First-principles data

r2SCAN gives F7 Mn2 Mo1 in C2 a modulus of rigidity (G) of 20 GPa and an E-modulus of 54 GPa. r2SCAN predicts that Al3 O7 Pd2 in P3 has a modulus of rigidity (G) of 107 GPa and an E-modulus of 275 GPa. r2SCAN predicts that Co1 Rh1 Zn2 in I4/mmm has a modulus of rigidity (G) of 60 GPa and an E-modulus of 160 GPa. r2SCAN predicts that Fe12Pd4N3 in P4/mmm has a modulus of rigidity (G) of 47 GPa and an E-modulus of 130 GPa. r2SCAN+U predicts that V7WO16 in Cm has a modulus of rigidity (G) of 114 GPa and an E-modulus of 292 GPa. r2SCAN+U+rVV10 predicts that B2 Cr1 F8 in P4₂/m has a modulus of rigidity (G) of 9 GPa and an E-modulus of 24 GPa. r2SCAN gives Cr1 K3 Mn2 P3 in Cmme a modulus of rigidity (G) of 22 GPa and an E-modulus of 54 GPa. r2SCAN+rVV10 predicts that ScPS4 in C2/m has a modulus of rigidity (G) of 12 GPa and an E-modulus of 31 GPa. r2SCAN+U gives iron monoxide in Ama2 a modulus of rigidity (G) of 32 GPa and an E-modulus of 89 GPa. Measurements on FeO (cubic, Fm-3m) find a shear modulus of 46.8 GPa (single crystal, isotropic average from single-crystal constants, nonstoichiometric wüstite, zero-pressure value of linear fit, GHz ultrasonic interferometry). r2SCAN gives perovskite BiRhO₃ a modulus of rigidity (G) of 68 GPa and an E-modulus of 182 GPa. r2SCAN gives Ge1 O5 V2 in C2/c a modulus of rigidity (G) of 99 GPa and an E-modulus of 258 GPa. r2SCAN+rVV10 gives ordered SrSn₀.₅Ge₀.₅ in Amm2 a modulus of rigidity (G) of 28 GPa and an E-modulus of 68 GPa. r2SCAN predicts that Ti5Ta4N7 in R-3m has a modulus of rigidity (G) of 150.1 GPa and an E-modulus of 385 GPa. r2SCAN gives Ag4 Cr1 Pd5 in R3̄m a modulus of rigidity (G) of 48 GPa and an E-modulus of 130 GPa. PBEsol gives fluorite-type cobalt disilicide in Fm3̄m a modulus of rigidity (G) of 75 GPa and an E-modulus of 201 GPa. When it is measured, the Young's modulus is 160 GPa. r2SCAN predicts that As1 N3 Zn2 in Cmc2₁ has a modulus of rigidity (G) of 88 GPa and an E-modulus of 226 GPa. r2SCAN+U+rVV10 predicts that potassium manganese trichloride in Pnma has a modulus of rigidity (G) of 16 GPa and an E-modulus of 42 GPa. r2SCAN predicts that Mn1 N2 Ti4 in Cmcm has a modulus of rigidity (G) of 131 GPa and an E-modulus of 314 GPa. r2SCAN gives LaMgSi2 in P-3m1 a modulus of rigidity (G) of 34 GPa and an E-modulus of 86 GPa. r2SCAN+U gives Ca2 Cu1 O14 Os4 Y1 in C2 a modulus of rigidity (G) of 93 GPa and an E-modulus of 240 GPa. r2SCAN gives Fe2 O9 Tc2 Zn2 in P3̄c1 a modulus of rigidity (G) of 71 GPa and an E-modulus of 191 GPa. r2SCAN gives B3 Co4 Fe3 Lu2 in P6/mmm a modulus of rigidity (G) of 106 GPa and an E-modulus of 269 GPa. r2SCAN+U predicts that Ca1 Mn1 O5 Si1 in C2/c has a modulus of rigidity (G) of 71 GPa and an E-modulus of 184 GPa. r2SCAN+rVV10 gives Bi1 H2 Li1 O4 in P2₁/c a modulus of rigidity (G) of 56 GPa and an E-modulus of 138 GPa. r2SCAN+rVV10 predicts that Ag1 Na7 Pd4 Te8 in Cm has a modulus of rigidity (G) of 10.6 GPa and an E-modulus of 28.8 GPa. r2SCAN+rVV10 predicts that bromine(I) fluoride in P2₁2₁2₁ has a modulus of rigidity (G) of 5 GPa and an E-modulus of 13 GPa. PBEsol gives Al16 Fe4 Nb3 Ti1 in P4/mmm a modulus of rigidity (G) of 92 GPa and an E-modulus of 225 GPa. r2SCAN+rVV10 gives Pd3 Se2 Sn2 in R3̄m a modulus of rigidity (G) of 22 GPa and an E-modulus of 61 GPa. r2SCAN predicts that N16 Ti3 V4 Zn9 in P4̄ has a modulus of rigidity (G) of 64 GPa and an E-modulus of 171 GPa. r2SCAN predicts that Ba1 Cd1 O1 S1 in I4̄m2 has a modulus of rigidity (G) of 33 GPa and an E-modulus of 84 GPa. r2SCAN gives Rh1 V1 in I4₁/amd a modulus of rigidity (G) of 79 GPa and an E-modulus of 212 GPa. r2SCAN predicts that lithium aluminum nitride in Ia3̄ has a modulus of rigidity (G) of 110 GPa and an E-modulus of 248 GPa.